the gas-phase reaction AlCl2(NEtMe) → AlCl2(NHMe) + C2H4 by CCSD(T)//PBE0-D3(BJ) (remark: not checked against measurements) => reaction enthalpy at 298 K 73.3 kJ/mol
S substituting for Al at the Σ5 (310)[001] symmetric tilt grain boundary in L1_2-Al<sub>3</sub>Sc, 1 solute atom per 1.06 nm² by GGA-PBEsol (remark: not checked against measurements) => Rice-Wang change in the work of separation per solute atom (negative if embrittling) (solute at its most stable site on either fracture surface) -0.90 eV
one N atom replacing one O atom in a-Ga<sub>2</sub>O<sub>3</sub>, at an O site with original Ga–O bond lengths of 1.82, 1.87 and 2.16 Å by HSE (remark: a learned potential made the glass; not checked against measurements, and a related check on crystals missed; a single hole may be bound too weakly; one site in one model) => effective correlation energy U -0.27 eV
BN (space group F-43m), interstitial H next to interstitial H, in its lowest form at each charge by r²SCAN (remark: the pair may not be bound; not checked against measurements) => lowest principal value of the elastic dipole (positive if it expands the crystal) (charge +2, Fermi level at the valence band top) 11.3 eV, middle principal value of the elastic dipole (positive if it expands the crystal) (charge +2, Fermi level at the valence band top) 21.7 eV, highest principal value of the elastic dipole (positive if it expands the crystal) (charge +2, Fermi level at the valence band top) 28.4 eV
wurtzite GaN with 25% Sr and 25% Zr on the cation sublattice, cell and ions relaxed to zero stress, single Ga<sub>24</sub>Sr<sub>12</sub>Zr<sub>12</sub>N<sub>48</sub> SQS cell by GGA-PBEsol (remark: not checked against measurements) => longitudinal sound speed along c at open circuit 5.50 km/s
B interstitial at the (101) twin boundary in MnP-type NiSi, 1 solute atom per 1.01 nm² by r²SCAN (remark: not checked against measurements; the fracture surfaces are metastable) => Rice-Wang change in the work of separation per solute atom (negative if embrittling) (solute at its most stable site on either fracture surface) -0.18 eV, change in the work of separation per area (solute at its most stable site on either fracture surface) -0.03 J/m², free-surface segregation energy from an interstitial site in bulk NiSi (negative if bound) (solute at its most stable site on either fracture surface) -2.33 eV
gaseous PMe2(NHMe), name: dimethyl(methylamino)phosphine by PBE0-D3(BJ)//ωB97X-D3(BJ) (remark: not checked against measurements) => vertical ionization energy 8.36 eV, adiabatic ionization energy 7.12 eV
gas-phase reaction Fe(CO)3 → Fe(CO)2 + CO by a collision-limit estimate on CCSD(T)//PBE0-D3(BJ) (remark: not checked against measurements; a large T1 diagnostic; the program warned about an electronic state) => log10 of an upper bound on the high-pressure rate constant in s⁻¹ (200 °C) 2.5, log10 of an upper bound on the high-pressure rate constant in s⁻¹ (300 °C) 5.1, log10 of an upper bound on the high-pressure rate constant in s⁻¹ (400 °C) 6.9
second intermediate in the aqueous cleavage of the Si-N bond of Si(NH2)2F-NHSiH3 (a cluster model of silicon nitride) by acid hydrolysis with H3O⁺, no further explicit waters, etchant at 1 mol/L, associative path; at this point: adduct by ωB97M-V/SMD//B3LYP-D4 => Si-N Wiberg bond order (bond to the leaving group) 0.45, intrinsic atomic orbital charge on the central Si 1.84 e, intrinsic atomic orbital charge on the leaving N -0.93 e, Si-O Wiberg bond order (new bond) 0.72
(101) face of alpha-cristobalite (SiO<sub>2</sub>) bearing 4.9 fluorine atoms per square nanometer, N atom (bonded to H and 2 C, and to Si of the surface) of intact adsorbed HNMe2, adsorption density 0.61 nm⁻² by r2SCAN ΔSCF on r2SCAN+rVV10 geometries (remark: its lab check passed, but had no case like this) => core-level N 1s binding energy (from the vacuum level of the adsorbate-free surface, calibrated to one measured line) 406.98 eV
reaction Ni(EtCp)2* → Ni(EtCp)* + (EtCp)* on Al/Ni-terminated NiAl(110) by harmonic transition-state theory on optB88-vdW//rev-vdW-DF2 (remark: the same calculation in rev-vdW-DF2 missed its lab check on barriers; the saddle is mainly another motion than the bond's breaking) => log10 of the forward rate constant in s⁻¹ (200 °C) 5.4, log10 of the forward rate constant in s⁻¹ (300 °C) 6.7, log10 of the forward rate constant in s⁻¹ (400 °C) 7.6, log10 of the backward rate constant in s⁻¹ (300 °C, per site at unit coverages) -6.2, log10 of the reaction probability per collision from the gas (300 °C) -2.7
W at the Σ9 (114)[1-10] symmetric tilt grain boundary in bcc Mo, 1.19 solute atoms per nm² by GGA-PBEsol (remark: the same calculation in r2SCAN missed its lab check; the solute's site lies off the boundary plane) => segregation energy from its most stable site in bulk Mo (negative if bound) (most stable site) 0.01 eV
wurtzite AlN with 4.17% Si on the cation sublattice and 4.17% C on the anion sublattice, cell and ions relaxed to zero stress, single Al<sub>46</sub>Si<sub>2</sub>C<sub>2</sub>N<sub>46</sub> SQS cell by r2SCAN+rVV10 => mean Born effective charge of C (perpendicular to c) -2.60 e, mean Born effective charge of C (along c) -2.65 e
beta-Si<sub>3</sub>N<sub>4</sub>, defect pair of O in an interstitial position and H in an interstitial position (O<sub>i</sub>–H<sub>i</sub>), ground-state configuration in each charge state by HSE (remark: not checked against measurements) => change in formation energy at a hydrostatic volume change of -1.5% (charge +1, Fermi level at the valence band top) 81 meV, change in formation energy at a hydrostatic volume change of +1.5% (charge +1, Fermi level at the valence band top) -81 meV, change in formation energy at -2% biaxial strain in the (001) plane (charge +1, Fermi level at the valence band top) 227 meV, change in formation energy at +2% biaxial strain in the (001) plane (charge +1, Fermi level at the valence band top) -215 meV, change in formation energy at -1% strain under uniaxial stress along [100] in the most favourable orientation (charge +1, Fermi level at the valence band top) 11 meV, change in formation energy at +1% strain under uniaxial stress along [100] in the most favourable orientation (charge +1, Fermi level at the valence band top) -67 meV
CH3CH2CH2 adsorbed on Ru(10-11) by RPBE//rev-vdW-DF2 (remark: the same calculation in rev-vdW-DF2 missed its lab check) => formation energy (against CH4(g) and H2(g)) 2.30 eV
shorted MFM capacitor with a Pca21 HfO<sub>2</sub>(001) ferroelectric layer and LaNiO<sub>3</sub>(001) electrodes (NiO<sub>2</sub> termination), 8 cation planes thick, cubic perovskite LaNiO3 strained to fit the film, abrupt single-domain model, polarization counted from cubic fluorite by PBEsol with a finer k-mesh on r2SCAN+rVV10 geometries (remark: the same calculation in r2SCAN+rVV10 missed its lab check; the electrode is strained by up to 6.6%; an electrode reconstructed; a band edge is near the Fermi level in r2SCAN+rVV10, so carriers may spill into the film; includes any change in the interface's bonding) => change in the electron barrier on polarization switching (pointing away from the electrode minus toward it) 0.18 eV
monoclinic B<sub>4</sub>C (space group Cm), S on the C site (S<sub>C</sub>), Wyckoff 2a site with 6 B neighbours, mean distance 1.74 Å, under the most favourable growth conditions, Δμ_S = -1.24 eV and Δμ_C = 0 eV relative to the elemental phases by r2SCAN with HSE06 band edges (remark: not checked against measurements) => formation energy with Fermi level at valence band top (charge +2) 1.56 eV, formation energy with Fermi level at valence band top (charge +1) 3.72 eV, formation energy with Fermi level at valence band top (charge 0) 5.31 eV, formation energy with Fermi level at valence band top (charge -1) 8.36 eV, formation energy with Fermi level at valence band top (charge -2) 11.69 eV, formation energy with Fermi level in mid gap 5.31 eV
amorphous In-Ga-Zn-O (In:Ga:Zn = 1:1:4), Zn atom (bonded to 4 O; 3.62 Å from the defect) at an O vacancy holding two H (charge 0; as two H on metals; the missing O was bonded to 1 Ga and 2 Zn; nearest metals Zn at 1.8 Å, Zn at 1.9 Å, Ga at 2.4 Å, Zn at 3.3 Å and Ga at 3.3 Å) by HSE06 on r2SCAN geometries (remark: such values missed their lab check; a learned potential made the glass; the sign means little, as η is near 1) => quadrupole coupling C_Q of ⁶⁷Zn -13.9 MHz
iron cluster (n = 3) on a monolayer WSe<sub>2</sub> support, lowest-energy structure lying parallel to the surface by r2SCAN+rVV10 (remark: the flat form isn't level) => shortest Fe-Fe distance within the cluster 2.23 Å, shortest distance to a surface Se atom 2.31 Å, net Bader charge on the cluster 0.72 e, net Hirshfeld spin moment on the cluster 8.4 μB, adhesion energy against the free cluster frozen in this shape (positive if bound) 1.81 eV
the gas-phase dissociation RuH2(CO)⁻ → RuH2⁻ + CO by ωB97M-V//ωB97X-D3(BJ) (remark: not checked against measurements) => dissociation energy at 0 K 2.15 eV
gas-phase reaction GeF4(NH3) → GeF4 + NH3 by ωB97M-V//PBE0-D3(BJ) (remark: not checked against measurements) => bond dissociation enthalpy at 298 K 70.1 kJ/mol, Gibbs energy of reaction at 298 K and 1 bar 30 kJ/mol, Gibbs energy of reaction at 500 K and 1 bar 2 kJ/mol, Gibbs energy of reaction at 700 K and 1 bar -25 kJ/mol
NH<sub>3</sub> overlayer on HfN(100) with both Hf and N exposed, supercell area of 1.03 nm² by harmonic free energies on r2SCAN+rVV10//rev-vdW-DF2 (remark: not checked against measurements; rough, and ignores reactions) => equilibrium coverage (200 °C, under 10 Pa of NH3) 4.9 per nm², equilibrium coverage (300 °C, under 10 Pa of NH3) 0.0 per nm², equilibrium coverage (400 °C, under 10 Pa of NH3) 0.0 per nm²
a-TiO<sub>2</sub> slab with 4.1 surface OH per nm², reaction O-H* + Mo(cht)(CO)3 → O-Mo(CO)3(cht·H)* (Mo(cht)(CO)3 = tricarbonyl(cycloheptatriene)molybdenum), 1.46 nm² periodic slab, gas held at 10 Pa by transition-state theory on ωB97M-V//r2SCAN+rVV10 (remark: r2SCAN+rVV10 missed its lab check on sticking probabilities; one patch of a glass that a learned potential made) => Arrhenius activation energy of the reaction from the adsorbed state (250 °C) 1.00 eV, log10 of the rate constant of the reaction from the adsorbed state in s⁻¹ (250 °C) 2.2, log10 of the reverse rate constant in s⁻¹ (250 °C) 3.8, log10 of the forward rate per site in s⁻¹, ignoring the reverse reaction (250 °C) -2.6
corundum (Al<sub>2</sub>O<sub>3</sub>), defect pair of H in an interstitial position and Si on the Al site (H<sub>i</sub>–Si<sub>Al</sub>), charge -1, C3 symmetry, local vibrational mode: the 2nd highest of 2, a bend or wag of H across its bonds to Si and Al, 2-fold degenerate by r²SCAN => share of the mode's kinetic energy (on the defect's H) 0.94